DFT results

amorphous InGaZnO4 generated with a cooling rate of 3 K/ps, O atom (neighbours Ga at 1.88 Å (which has 4 O), Zn at 1.93 Å (4 O), Zn at 2.08 Å (4 O), Zn at 2.11 Å (4 O); 2.5 Å from the defect) at an O vacancy (charge +2; the missing O was bonded to 1 In, 1 Ga and 2 Zn; nearest metals Zn at 2.1 Å, In at 2.2 Å, Zn at 2.3 Å, Ga at 2.6 Å and Ga at 3.6 Å), 1 eV broadening, energy scale calibrated to ZnO's measured peak; r²SCAN with half a core hole (remark: not checked against measurements; a learned potential made the glass; includes a lasting rearrangement of the glass); O K-edge absorption cross section at the 1st of 3 peaks: 1.10 Mb; absolute height of the 2nd of 3 peaks in the oxygen K-edge absorption spectrum: 1.11 Mb; O K-edge XANES peak cross-section (peak 3 of 3): 0.75 Mb
amorphous oxide of Ga and Zn in the atomic ratio 2:1, O atom (neighbours Ga at 1.89 Å (which has 4 O), Ga at 1.90 Å (4 O), Ga at 2.00 Å (5 O)), defect-free, quenched sample 7, 1 eV broadening, energy scale calibrated to ZnO's measured peak; r²SCAN with a full core hole (remark: not checked against measurements; a learned potential made the glass); O K-edge absorption cross section at the 1st of 3 peaks: 1.24 Mb; absolute height of the 2nd of 3 peaks in the oxygen K-edge absorption spectrum: 1.40 Mb; O K-edge XANES peak cross-section (peak 3 of 3): 0.61 Mb
amorphous phase of In-Ga-Zn-O with 2:3:1 cation stoichiometry, O atom (neighbours In at 2.17 Å (which has 5 O), In at 2.21 Å (6 O), In at 2.21 Å (5 O), In at 2.23 Å (6 O)), defect-free, quenched sample 7, 1 eV broadening, energy scale calibrated to ZnO's measured peak; r²SCAN with a full core hole (remark: not checked against measurements; a learned potential made the glass); O K-edge absorption cross section at the 1st of 3 peaks: 1.25 Mb; absolute height of the 2nd of 3 peaks in the oxygen K-edge absorption spectrum: 0.56 Mb; O K-edge XANES peak cross-section (peak 3 of 3): 0.74 Mb
amorphous oxide of Ga and Zn in the atomic ratio 1:2, O atom (neighbours Zn at 1.91 Å (which has 4 O), Zn at 1.93 Å (4 O), Zn at 2.02 Å (4 O), Zn at 2.03 Å (4 O)), defect-free, quenched sample 7, 1 eV broadening, energy scale calibrated to ZnO's measured peak; r²SCAN with a full core hole (remark: not checked against measurements; a learned potential made the glass); height of the only peak in the O K-edge absorption cross-section: 1.28 Mb
amorphous In-Ga-Zn oxide (In:Ga:Zn = 2:1:2), O atom (neighbours Ga at 1.86 Å (which has 5 O), In at 2.13 Å (5 O), In at 2.17 Å (6 O)), defect-free, quenched sample 5, 1 eV broadening, energy scale calibrated to ZnO's measured peak; r²SCAN with a full core hole (remark: not checked against measurements; a learned potential made the glass); O K-edge absorption cross section at the 1st of 2 peaks: 0.95 Mb; absolute height of the 2nd of 2 peaks in the oxygen K-edge absorption spectrum: 0.72 Mb
amorphous Ga2O3, O atom (neighbours Ga at 1.82 Å (which has 4 O), Ga at 1.94 Å (5 O), Ga at 1.98 Å (6 O); 2.28 Å from the defect) at an O vacancy (charge +2; the missing O was bonded to 3 Ga; nearest metals Ga at 2.1 Å, Ga at 2.1 Å, Ga at 2.2 Å, Ga at 3.1 Å and Ga at 3.1 Å), 1 eV broadening, energy scale calibrated to ZnO's measured peak; LAK with a full core hole on r²SCAN geometries (remark: not checked against measurements; a learned potential made the glass); O K-edge absorption cross section at the 1st of 4 peaks: 1.03 Mb; absolute height of the 2nd of 4 peaks in the oxygen K-edge absorption spectrum: 0.82 Mb; O K-edge XANES peak cross-section (peak 3 of 4): 0.86 Mb; O K-edge absorption cross section at the 4th of 4 peaks: 0.67 Mb
amorphous In-Ga-Zn oxide (In:Ga:Zn = 1:2:1), O atom (neighbours Zn at 1.87 Å (which has 4 O), Ga at 1.90 Å (3 O), In at 2.04 Å (5 O); 3.27 Å from the defect) at an O vacancy (charge 0; the missing O was bonded to 2 Ga and 1 Zn; nearest metals Zn at 1.6 Å, Ga at 1.7 Å, Ga at 2.3 Å, Ga at 2.8 Å and Zn at 3.7 Å), 1 eV broadening, energy scale calibrated to ZnO's measured peak; r²SCAN with a full core hole (remark: not checked against measurements; a learned potential made the glass); O K-edge absorption cross section at the 1st of 3 peaks: 0.91 Mb; absolute height of the 2nd of 3 peaks in the oxygen K-edge absorption spectrum: 0.79 Mb; O K-edge XANES peak cross-section (peak 3 of 3): 0.44 Mb
amorphous oxide of In and Zn in the atomic ratio 5:1, mean spectrum of 8 random O atoms, defect-free, quenched sample 7, 1 eV broadening, energy scale calibrated to ZnO's measured peak; r²SCAN with half a core hole (remark: not checked against measurements; a learned potential made the glass); O K-edge absorption cross section at the 1st of 2 peaks: 1.01 Mb; absolute height of the 2nd of 2 peaks in the oxygen K-edge absorption spectrum: 0.82 Mb
amorphous oxide of In and Ga in the atomic ratio 2:1, O atom (neighbours In at 2.12 Å (which has 5 O), In at 2.13 Å (5 O), Ga at 2.20 Å (5 O), In at 2.38 Å (6 O); 2.22 Å from the defect) at an O vacancy (charge +2; the missing O was bonded to 4 In; nearest metals In at 2.2 Å, In at 2.3 Å, In at 2.3 Å, In at 2.5 Å and In at 3.6 Å), 1 eV broadening, energy scale calibrated to ZnO's measured peak; r²SCAN with half a core hole (remark: not checked against measurements; a learned potential made the glass); O K-edge absorption cross section at the 1st of 3 peaks: 1.00 Mb; absolute height of the 2nd of 3 peaks in the oxygen K-edge absorption spectrum: 1.02 Mb; O K-edge XANES peak cross-section (peak 3 of 3): 0.41 Mb
amorphous oxide of In and Zn in the atomic ratio 1:5, O atom (neighbours Zn at 1.92 Å (which has 4 O), Zn at 1.94 Å (4 O), Zn at 1.96 Å (4 O), Zn at 2.02 Å (4 O)), defect-free, quenched sample 2, 1 eV broadening, energy scale calibrated to ZnO's measured peak; r²SCAN with a full core hole (remark: not checked against measurements; a learned potential made the glass); O K-edge absorption cross section at the 1st of 2 peaks: 1.08 Mb; absolute height of the 2nd of 2 peaks in the oxygen K-edge absorption spectrum: 0.96 Mb
amorphous In-Ga oxide (In:Ga = 3:1), O atom (neighbours In at 2.13 Å (which has 6 O), In at 2.14 Å (5 O), In at 2.19 Å (6 O), In at 2.20 Å (7 O)), defect-free, quenched sample 7, 1 eV broadening, energy scale calibrated to ZnO's measured peak; LAK with a full core hole on r²SCAN geometries (remark: not checked against measurements; a learned potential made the glass); O K-edge absorption cross section at the 1st of 3 peaks: 1.17 Mb; absolute height of the 2nd of 3 peaks in the oxygen K-edge absorption spectrum: 0.73 Mb; O K-edge XANES peak cross-section (peak 3 of 3): 0.60 Mb
amorphous In2O3, O atom (of a hydroxyl; neighbours In at 2.10 Å (which has 6 O), In at 2.27 Å (6 O), In at 2.48 Å (7 O); H at 0.973 Å; 0.97 Å from the defect) at interstitial H (charge +1; as a hydroxyl; nearest metals In at 2.4 Å, In at 2.4 Å, In at 2.5 Å, In at 2.7 Å and In at 3.5 Å), 1 eV broadening, energy scale calibrated to ZnO's measured peak; LAK with a full core hole on r²SCAN geometries (remark: not checked against measurements; a learned potential made the glass; the structure isn't a minimum in HSE06); O K-edge absorption cross section at the 1st of 2 peaks: 1.60 Mb; absolute height of the 2nd of 2 peaks in the oxygen K-edge absorption spectrum: 0.87 Mb